| Compound | Symmetry | System | Theory | Remark | Result |
|---|---|---|---|---|---|
| clean Si(001)-(2×1) surface with As as the topmost atomic layer | - | reaction In (adatom) + As (top layer) → In (top layer) + As (adatom) (incorporation of an adatom), 2.36 nm² surface cell | r2SCAN+rVV10 | not checked against measurements | incorporation energy ΔE (exothermic negative) 0.42 eV |
| [NbOF3(OH)(H2O)]− in water | - | distorted coordination octahedron, total spin 0 | B3LYP-D4/C-PCM with no outer waters | - | maximum harmonic vibrational wavenumber 3831 cm-1 |
| bare TiN(100) | - | HfCl4 adsorbed on a full inhibitor layer of 3-hexyne (bound by hexyne → C6H9* + ½ H2; 2.8 per nm²), 1.78 nm² cell | transition-state theory on optB88-vdW//r2SCAN+rVV10 | not checked against measurements; its electronic state is in doubt; with estimated vibrations | log10 k_des (k_des in s⁻¹) for desorption of the intact molecule at 150 °C 11.3; log10 k_des (k_des in s⁻¹) for desorption of the intact molecule at 250 °C 12.3; log10 k_des (k_des in s⁻¹) for desorption of the intact molecule at 350 °C 13.0 |
| ordered PbZr0.5Ti0.5O3 | R3m | As_O center, Wyckoff site 9b, coordinated by 1 Zr, 1 Ti and 1 Pb at an average distance of 2.19 Å | HSE06 hybrid DFT | a further charge may be stable; not checked against measurements | highest stable defect charge state 5 e; lowest stable charge state -1 e |
| amorphous InGaZnO4 (cooled at 3 K/ps) | - | O atom (neighbours Zn at 1.84 Å (which has 4 O), Ga at 1.88 Å (5 O), In at 2.14 Å (6 O); 2.32 Å from the defect) at an O vacancy (charge 0; the missing O was bonded to 1 In, 1 Ga and 2 Zn; nearest metals Ga at 1.6 Å, Zn at 1.9 Å, Zn at 2.5 Å, In at 2.5 Å and Ga at 3.5 Å) | r2SCAN with half a core hole | such values missed their lab check; a learned potential made the glass | ΔE_onset (O K-edge XAS, relative to the same atom without the defect) -1.02 eV; O K-edge absorption centroid shift relative to the same atom without the defect -0.64 eV |
| the third transition state in the aqueous cleavage of the Si-Ge bond of SiH(SiH3)2-GeH3 (a cluster model of SiGe) by water | - | 3 further explicit waters, in pure water, direct path with no adduct; at this point: 2 H transfers | ωB97M-V/SMD//B3LYP-D4 | - | q_IAO(central Si) 0.68 e; net atomic charge of the leaving Ge from IAO population analysis -0.10 e |
| a-HfO2 with a surface OH coverage of 6.7 per nm² | - | reaction O-H* + Hf(MeCp)2Me2 → O-Hf(MeCp)Me2* + MeCpH (Hf(MeCp)2Me2 = dimethylbis(methylcyclopentadienyl)hafnium) at a full inhibitor layer of bis(dimethylamino)dimethylsilane (bound by SiMe2(NMe2)2 + H* → SiC4H12N* + C2H7N; 1.7 per nm²), less one molecule per cell,, 1.19 nm² supercell | ωB97M-V//r2SCAN+rVV10 | not checked against measurements; an unconfirmed saddle; one patch of a glass that a learned potential made | energy of the transition state with respect to the separated reactants 1.30 eV; reaction barrier from the adsorbed state 2.74 eV; inhibitor-induced shift in transition-state energy (inhibited minus uninhibited surface, each at its best site) 1.20 eV |
| CO2 on a clean silicon (100) surface, p(2×2) reconstruction with asymmetric (buckled) dimers | - | molecularly adsorbed at 0.85 per nm² | ωB97M-V//r2SCAN+rVV10 | the same calculation in r2SCAN+rVV10 missed its lab check | adsorption energy (negative if bound) -1.28 eV |
| Ge | Fd-3m | ordered alloy with Pb on 1 of 16 Ge sites, neutral Ge15Pb cell of symmetry F-43m, in tension along [111], other stresses relaxed | r2SCAN meta-GGA | - | lateral strain ε_lat normal to the plane containing the load axis and [1-10] at 1% longitudinal tensile strain -0.2 %; lateral strain ε_lat normal to the plane containing the load axis and [1-10] at 2.5% longitudinal tensile strain -0.4 %; lateral strain ε_lat normal to the plane containing the load axis and [1-10] at 5% longitudinal tensile strain -0.7 %; lateral strain ε_lat normal to the plane containing the load axis and [1-10] at 7.5% longitudinal tensile strain -0.9 %; lateral strain ε_lat normal to the plane containing the load axis and [1-10] at 10% longitudinal tensile strain -1.1 %; lateral strain ε_lat normal to the plane containing the load axis and [1-10] at 12.5% longitudinal tensile strain -1.3 % |
| one S atom on free-standing monolayer h-BN with a divacancy | - | - | r2SCAN+rVV10 | barely checked against measurements | adsorption energy at the most favorable site (isolated-atom reference, positive if exothermic) 6.74 eV; energy relative to an adatom on the pristine sheet (at its deepest site) -5.99 eV |
| a-SiO2 with a surface OH coverage of 4.1 per nm² | - | reaction O-[C5H13O2Si]* + Ru(EtCp)(dmpd) → O-Ru(EtCp)* + [C5H13O2Si]dmpd (Ru(EtCp)(dmpd) = (2,4-dimethylpentadienyl)(ethylcyclopentadienyl)ruthenium) at a full inhibitor layer of trimethoxy(propyl)silane (bound by Si(nPr)(OMe)3 + H* → SiC5H13O2* + CH4O; 2.8 per nm²), cell footprint 1.45 nm², gas pressure set to 10 Pa | transition-state theory on ωB97M-V//r2SCAN+rVV10 | not checked against measurements; a structure isn't fully relaxed; from a constrained structure, not a true saddle; one patch of a glass that a learned potential made; the slab has a lower form; with estimated vibrations | common logarithm of the forward reaction rate coefficient (per second, from the adsorbed state) at 250 °C -39.7 |
| Langmuir–Hinshelwood step MoOF4* + BH2* → MoOF3* + BH2F* on Mo(110) | - | - | rev-vdW-DF2 | this method missed its lab check | E_a relative to separately adsorbed reactants 0.91 eV |